Formula & Symmetry & expt. & Functional & Remark & Largest atomic spin magnetic moment [μ_B] \\
\hline
VTaTi2O8 & P1, triclinic & - & HSE06 hybrid DFT & - & 1.503 \\
MnBa2O3 & C2/c, monoclinic & - & HSE03 & not the ground state & 3.912 \\
NiO (nickel(II) oxide) & R-3m, rhombohedral & ordered moment = 2 μB (rhombohedral, for Ni, neutron diffraction) & DFT (PBE) & - & 1.348 \\
InNd3N & Pm-3m, cubic & - & DFT (PBEsol) & - & 3.124 \\